First-principles data

r2SCAN+rVV10 run on cubic TaIr3(110)/rhombohedral Bi2Te3(0001) junction (remark: this method failed a lab check: work of separation) finished: work of separation per unit area = 2.82 J m⁻²
r2SCAN+rVV10 run on tetragonal TiAl3(001)/hexagonal Ti5Si3(10-10) junction finished: work of separation per unit area = 3.91 J m⁻², minimum distance across the interface d_min = 2.53 Å, contact potential difference = 0.728 eV
r2SCAN+rVV10 run on cubic NaCl(100)/rhombohedral Al4C3(0001) junction finished: work of separation per unit area = 0.310 J m⁻², minimum distance across the interface d_min = 2.84 Å, interfacial dipole energy = -0.399 eV
r2SCAN+rVV10 run on Ag(111)/SnO2(100) interface (remark: this method failed a lab check: a work of adhesion's change between two substrates) finished: interface separation energy = 0.990 J m⁻², work of adhesion (capped at twice the metal surface energy) = 0.991 J m⁻², wetting angle θ = 102 deg
r2SCAN+rVV10 run on 413 MAX phase AlTi4N3(0001)/hexagonal Ru(0001) junction finished: work of separation per unit area = 5.75 J m⁻², minimum distance across the interface d_min = 2.41 Å, contact potential difference = -0.262 eV
r2SCAN+rVV10 run on fcc Ag(111)/rhombohedral MgCN2(01-12) junction (remark: this method failed a lab check: work of separation) finished: work of separation per unit area = 0.580 J m⁻²
r2SCAN+rVV10 run on trigonal SrGeTeO6(0001)/paraelectric BaAl2O4(0001) junction finished: work of separation per unit area = 1.40 J m⁻², minimum distance across the interface d_min = 1.90 Å, interfacial dipole energy = -3.14 eV
r2SCAN+rVV10 run on P63/mmc NiSb(10-11) on P63mc InN(11-20) (remark: this method failed a lab check: work of separation) finished: work of separation per unit area = 2.04 J m⁻²
r2SCAN+rVV10 run on L12 ScRh3(110)/hexagonal Zr5Ge3(10-10) junction finished: work of separation per unit area = 5.05 J m⁻², minimum distance across the interface d_min = 2.44 Å, contact potential difference = 0.863 eV
r2SCAN+rVV10 run on rhombohedral Bi3Se4(0001)/hexagonal BeO(10-10) junction (remark: this method failed a lab check: work of separation) finished: work of separation per unit area = 0.295 J m⁻²
r2SCAN+rVV10 run on Pmn21 TaIrTe4(001) on P4/mmm MnPt(110) finished: work of separation per unit area = 1.27 J m⁻², minimum distance across the interface d_min = 2.57 Å, contact potential difference = -0.295 eV
r2SCAN+rVV10 run on cubic FeCo(110)/hexagonal PtSb(10-10) junction finished: work of separation per unit area = 2.51 J m⁻², minimum distance across the interface d_min = 2.46 Å, contact potential difference = 0.359 eV
r2SCAN+rVV10 run on hexagonal VB2(10-11)/tetragonal InGaP2(100) [zincblende (110)] junction (remark: this method failed a lab check: work of separation) finished: work of separation per unit area = 1.48 J m⁻²
r2SCAN+rVV10 run on orthorhombic FeSe2(101)/hexagonal MoTe2(0001) junction, lattice match 2 finished: work of separation per unit area = 0.367 J m⁻², minimum distance across the interface d_min = 3.53 Å, interfacial dipole energy = 0.127 eV
r2SCAN+rVV10 run on Ni(111)/Ta2O5(100) interface (remark: this method failed a lab check: a work of adhesion's change between two substrates) finished: interface separation energy = 1.32 J m⁻², work of adhesion (capped at twice the metal surface energy) = 1.32 J m⁻², wetting angle θ = 118 deg
r2SCAN+rVV10 run on fcc Au(111)/rhombohedral Tl2O(0001) junction, lattice match 2 (remark: this method failed a lab check: work of separation) finished: work of separation per unit area = 0.877 J m⁻²
r2SCAN+rVV10 run on monoclinic Sc2Si2O7(010)/hexagonal BeO(10-10) junction finished: work of separation per unit area = 1.46 J m⁻², minimum distance across the interface d_min = 1.67 Å, interfacial dipole energy = -1.58 eV
r2SCAN+rVV10 run on trigonal SrSb2O6(10-12)/orthorhombic Ta3N5(110) junction finished: work of separation per unit area = 1.58 J m⁻², minimum distance across the interface d_min = 2.09 Å, interfacial dipole energy = 0.530 eV
r2SCAN+rVV10 run on SnSe(010) (Cmcm)/tetragonal Cu2CdSiTe4(001) junction finished: work of separation per unit area = 0.478 J m⁻², minimum distance across the interface d_min = 2.61 Å, interfacial dipole energy = -0.277 eV
r2SCAN+rVV10 run on fcc Au(110)/cubic TiPtGe(110) junction (remark: this method failed a lab check: work of separation) finished: work of separation per unit area = 2.82 J m⁻²
r2SCAN+rVV10 run on half-Heusler LiAlSi(100)/cubic BaSnO3(100) junction, lattice match 2 finished: work of separation per unit area = 3.14 J m⁻², minimum distance across the interface d_min = 1.62 Å, interfacial dipole energy = 1.25 eV
r2SCAN+rVV10 run on B2 ErMg(100)/tetragonal Sr2TiO4(001) junction (remark: this method failed a lab check: work of separation) finished: work of separation per unit area = 2.40 J m⁻²
r2SCAN+rVV10 run on cubic NdSe(100)/cubic Fe3O4(100) junction finished: work of separation per unit area = 2.64 J m⁻², minimum distance across the interface d_min = 2.24 Å, contact potential difference = -2.31 eV
r2SCAN+rVV10 run on trigonal HfS2(0001)/α-ThSiO4(100) junction finished: work of separation per unit area = 0.412 J m⁻², minimum distance across the interface d_min = 2.91 Å, interfacial dipole energy = -0.287 eV
r2SCAN+rVV10 run on Pm-3m VTc(110) on Pca21 HfO2(110) (remark: this method failed a lab check: work of separation) finished: work of separation per unit area = 2.60 J m⁻²
r2SCAN+rVV10 run on rhombohedral LaAlO3(10-14)/orthorhombic LaCrO3(001) junction finished: work of separation per unit area = 3.77 J m⁻², minimum distance across the interface d_min = 1.90 Å, interfacial dipole energy = -0.0396 eV
r2SCAN+rVV10 run on monoclinic Cu2GeS3(010)/cubic Y2Ti2O7(110) junction finished: work of separation per unit area = 0.874 J m⁻², minimum distance across the interface d_min = 1.81 Å, interfacial dipole energy = 1.05 eV
r2SCAN+rVV10 run on tetragonal NbTe4(100)/hexagonal TaSi2(10-10) junction finished: work of separation per unit area = 1.46 J m⁻², minimum distance across the interface d_min = 2.53 Å, contact potential difference = 0.962 eV
r2SCAN+rVV10 run on monoclinic ZrO2(110)/tetragonal Sr4P2O(101) junction, lattice match 2 finished: work of separation per unit area = 1.45 J m⁻², minimum distance across the interface d_min = 1.98 Å, interfacial dipole energy = 1.57 eV
r2SCAN+rVV10 run on Cu(001) on PbWO4(101) (scheelite structure) (remark: this method failed a lab check: a work of adhesion's change between two substrates) finished: interface separation energy = 0.720 J m⁻², work of adhesion (capped at twice the metal surface energy) = 0.722 J m⁻², wetting angle θ = 130 deg
r2SCAN+rVV10 run on fcc Ag(100)/cubic LaPd3(100) junction, lattice match 3 finished: work of separation per unit area = 3.25 J m⁻², minimum distance across the interface d_min = 2.79 Å, contact potential difference = -0.516 eV
r2SCAN+rVV10 run on cubic HfO2(110)/rhombohedral CaMgC2O6(21-34) junction, lattice match 2 finished: work of separation per unit area = 1.19 J m⁻², minimum distance across the interface d_min = 2.00 Å, interfacial dipole energy = -0.390 eV